At the r2SCAN meta-GGA level, LaCr2P2 (space group I4/mmm, no. 139) shows an elastic modulus c11 of 161 GPa, an elastic modulus c12 of 32.6 GPa, an elastic modulus c13 of 62.7 GPa, an elastic modulus c33 of 119 GPa, an elastic modulus c44 of 51.3 GPa and an elastic modulus c66 of 54.5 GPa. According to r2SCAN meta-GGA, LaBN2 (space group P-1, no. 2) has an elastic modulus c44 of 73.5 GPa, an elastic modulus c55 of 68.8 GPa, an elastic modulus c66 of 58.4 GPa, an elastic modulus c14 of 5.1 GPa, an elastic modulus c15 of 16.5 GPa and an elastic modulus c16 of 27.2 GPa. At the r2SCAN+rVV10 level, lithium tellurite (Li2TeO3) (space group C2/c, no. 15) shows an elastic modulus c44 of 25.5 GPa, an elastic modulus c55 of 23.1 GPa, an elastic modulus c66 of 37.0 GPa, an elastic modulus c15 of -1.2 GPa, an elastic modulus c25 of 0.1 GPa and an elastic modulus c35 of 0.9 GPa. At the r2SCAN+U level, CaCrO(PO4) (space group C2/c, no. 15) shows an elastic modulus c44 of 37.6 GPa, an elastic modulus c55 of 83.0 GPa, an elastic modulus c66 of 52.1 GPa, an elastic modulus c15 of 33.8 GPa, an elastic modulus c25 of -1.6 GPa and an elastic modulus c35 of -26.3 GPa.